Q: What does HSEsol give for a (110) slab of Y$_{3}$PdAg$_{2}$ (P4/mmm) (5.0 Å film)?
A: The density of states N(E) averaged over approximately E$_{F}$ ± 0.2 eV is 0.716 states/eV per atom.

Q: What does r2SCAN give for a (010) slab of La$_{6}$CO$_{5}$ (C2/m) (10.9 Å film)?
A: The density of states N(E) averaged over approximately E$_{F}$ ± 0.2 eV is 0.606 states/eV per atom.

Task: estimate the SOGGA result for Ta$_{4}$AlGe (I422).
Answer: density of states N(E) averaged over approximately E$_{F}$ ± 0.2 eV 0.605 states/eV per atom

Q: What does HSE06 give for Sr2MgIn2 (P4/mbm)?
A: The density of states N(E) averaged over approximately E$_{F}$ ± 0.2 eV is 0.578 states/eV per atom.

Task: estimate the HSE06 result for a (100) slab of YB (Cmcm) (5.3 Å film).
Answer: density of states N(E) averaged over approximately E$_{F}$ ± 0.2 eV 0.409 states/eV per atom

Task: estimate the HISS result for the (100) surface of Mn2Ga5 (P4/mbm) (4.3 Å film).
Answer: density of states N(E) averaged over approximately E$_{F}$ ± 0.2 eV 0.314 states/eV per atom and largest on-site spin moment 4.258 Bohr magnetons

Task: estimate the HISS result for Sc2AsSe (R-3m).
Answer: density of states N(E) averaged over approximately E$_{F}$ ± 0.2 eV 0.323 states/eV per atom and average band velocity magnitude at E$_{F}$ 7.036 10⁵ m/s

Q: What does r2SCAN give for the (001) surface of ZrCoSi (Pnma) (7.0 Å film)?
A: The density of states N(E) averaged over approximately E$_{F}$ ± 0.2 eV is 0.929 states/eV per atom.